MnSnS₂ (Pmmn) / DFT-r2SCAN / theoretical least direct gap 1.05 eV